At the HSE06 level, Cd1 Mg1 Te5 Zn3 (space group R3m, #160) (remark: without LO-TO splitting) shows an ω_max(Γ) of 280 cm⁻¹.

According to r²SCAN, Al3 Bi2 In1 P2 (space group Cmm2, #35) (remark: without LO-TO splitting) has an ω_max(Γ) of 366 cm⁻¹.